Calculated properties

According to transition-state theory on r²SCAN+rVV10 (no better than guessing on published processes), the initial uptake of (cyclopentadienyl)tris(dimethylamido)hafnium after the inhibitor (dimethylamino)trimethylsilane (100 Pa; a full layer wherever it stays) on bare W(110) vs. a-SiO2 (4.1 OH/nm²) (P_prec = 10 Pa) (remark: this method missed its lab check on sticking probabilities; first steps on ideal surfaces, not a film's selectivity; one patch of a glass that a learned potential made; the slab has a lower form; this approach missed its lab check on selectivity; uptake on SiO2 is rough; uptake on W(110) is rough) has a log10 of the ratio of the uptake rate on W(110) to that on SiO2 at 150 °C of 13.0 and a log10 of the ratio of the uptake rate on W(110) to that on SiO2 at 250 °C of 10.1.